| Formula | Space group | Theory | Result |
|---|---|---|---|
| orthorhombic Au₂GaAl₆ | Immm | r²SCAN | elastic modulus c11 157 GPa; elastic modulus c12 97.3 GPa; elastic modulus c13 49.8 GPa; elastic modulus c22 143 GPa; elastic modulus c23 73.5 GPa; elastic modulus c33 187 GPa |
| orthorhombic barium diphosphate | Pnma | r²SCAN | elastic modulus c11 111 GPa; elastic modulus c12 36.5 GPa; elastic modulus c13 41.1 GPa; elastic modulus c22 101 GPa; elastic modulus c23 38.5 GPa; elastic modulus c33 87.4 GPa |
| monoclinic Pd₂Pt₄Cu | C2/m | r²SCAN | elastic modulus c44 72.8 GPa; elastic modulus c55 56.7 GPa; elastic modulus c66 94.7 GPa; elastic modulus c15 -14.7 GPa; elastic modulus c25 2.3 GPa; elastic modulus c35 29.2 GPa |
| monoclinic ZrTi₂Ni₄As₄ | Pm | r²SCAN | elastic modulus c44 83.8 GPa; elastic modulus c55 69.5 GPa; elastic modulus c66 75.4 GPa; elastic modulus c15 5.4 GPa; elastic modulus c25 1.5 GPa; elastic modulus c35 7.9 GPa |
| YNi4Al | Cmmm | r²SCAN | elastic modulus c44 56.1 GPa; elastic modulus c55 95.9 GPa; elastic modulus c66 60.5 GPa |
| triclinic K₂MgCr₂O₈·2H₂O | P1̄ | r²SCAN | elastic modulus c24 8.9 GPa; elastic modulus c25 0.4 GPa; elastic modulus c26 11.0 GPa; elastic modulus c34 6.0 GPa; elastic modulus c35 -4.5 GPa; elastic modulus c36 2.3 GPa |
| orthorhombic NdOs₂B₂ | Fddd | r²SCAN | elastic modulus c11 286 GPa; elastic modulus c12 156 GPa; elastic modulus c13 194 GPa; elastic modulus c22 362 GPa; elastic modulus c23 120 GPa; elastic modulus c33 273 GPa |
| AgAuTeSe3 | P21/m | r2SCAN+rVV10 | elastic modulus c46 6.7 GPa |
| monoclinic Ca₈Ga₂Si | C2/m | r²SCAN | elastic modulus c46 1.3 GPa |
| monoclinic MgSc₃Zr₂N₆ | C2/m | r²SCAN | elastic modulus c46 2.0 GPa |
| monoclinic Ba₂Ir₃O₈ | C2/m | r²SCAN | elastic modulus c44 40.3 GPa; elastic modulus c55 49.6 GPa; elastic modulus c66 11.5 GPa; elastic modulus c15 -2.4 GPa; elastic modulus c25 -7.1 GPa; elastic modulus c35 -15.4 GPa |
| MoSeS | P-6m2 | r2SCAN+rVV10 | elastic modulus c11 209 GPa; elastic modulus c12 52.5 GPa; elastic modulus c13 10.9 GPa; elastic modulus c33 48.7 GPa; elastic modulus c44 15.6 GPa |
| Mg(ClO4)2 | P21/c | r²SCAN | elastic modulus c44 30.2 GPa; elastic modulus c55 18.8 GPa; elastic modulus c66 28.0 GPa; elastic modulus c15 4.0 GPa; elastic modulus c25 8.8 GPa; elastic modulus c35 -2.9 GPa |
| cubic CaCu₇O₁₂ | Im3̄ | r²SCAN | elastic modulus c11 299 GPa; elastic modulus c12 147 GPa; elastic modulus c44 79.1 GPa |
| TlV5S8 | Cm | r²SCAN | elastic modulus c44 44.6 GPa; elastic modulus c55 35.1 GPa; elastic modulus c66 43.5 GPa; elastic modulus c15 1.3 GPa; elastic modulus c25 7.0 GPa; elastic modulus c35 13.0 GPa |
| hexagonal Y₃InO | P6₃/mmc | r²SCAN | elastic modulus c11 144 GPa; elastic modulus c12 38.7 GPa; elastic modulus c13 35.1 GPa; elastic modulus c33 155 GPa; elastic modulus c44 37.5 GPa |
| rhombohedral SrMgAg₂ | R3̄m | r²SCAN | elastic modulus c11 77.3 GPa; elastic modulus c12 35.8 GPa; elastic modulus c13 19.8 GPa; elastic modulus c33 45.2 GPa; elastic modulus c44 15.2 GPa; elastic modulus c14 1.5 GPa |
| IrSbAs | P21/c | r²SCAN | elastic modulus c46 -27.8 GPa |
| hexagonal ScRh₆As₄ | P6̄m2 | r²SCAN | elastic modulus c11 298 GPa; elastic modulus c12 149 GPa; elastic modulus c13 156 GPa; elastic modulus c33 264 GPa; elastic modulus c44 43.6 GPa |
| Sr4PdCu3 | Pmm2 | r²SCAN | elastic modulus c11 54.6 GPa; elastic modulus c12 23.3 GPa; elastic modulus c13 22.4 GPa; elastic modulus c22 60.6 GPa; elastic modulus c23 22.7 GPa; elastic modulus c33 37.4 GPa |
| monoclinic V₉Ir | C2/m | r²SCAN | elastic modulus c46 13.7 GPa |
| tetragonal Ti₂Ni₂SnSb | I4̄2d | r²SCAN | elastic modulus c11 240 GPa; elastic modulus c12 87.9 GPa; elastic modulus c13 87.7 GPa; elastic modulus c33 239 GPa; elastic modulus c44 72.7 GPa; elastic modulus c66 73.0 GPa |
| monoclinic In₂Sn₂Se₅ | C2/m | r2SCAN+rVV10 | elastic modulus c11 42.5 GPa; elastic modulus c12 24.5 GPa; elastic modulus c13 26.5 GPa; elastic modulus c22 59.9 GPa; elastic modulus c23 21.2 GPa; elastic modulus c33 52.8 GPa |
| monoclinic NiPt₂F₈ | C2/m | r2SCAN+U | elastic modulus c44 10.3 GPa; elastic modulus c55 12.7 GPa; elastic modulus c66 20.1 GPa; elastic modulus c15 -20.4 GPa; elastic modulus c25 1.7 GPa; elastic modulus c35 -8.6 GPa |